crystal  case  functional  remark  activation energy (Ea) relative to the adsorbed reactant state [eV]
the reaction MoH2Cp2* → MoH2(cyclo[CCHCHCHCH])(Cp)* + H* on Mo(110) precovered with 11.4 NH per nm²  1.75 nm² cell  optB88-vdW//rev-vdW-DF2  the same calculation in rev-vdW-DF2 missed its lab check on clean surfaces' barriers; it may split as it lands; the layer rearranges into a higher form than its reference, and a lower one may exist; the barrier may be too low, as DFT didn't follow the whole path  1.69
the reaction RuF3* → RuF2* + F* on Ru(0001)  -  rev-vdW-DF2  this method missed its lab check  0.43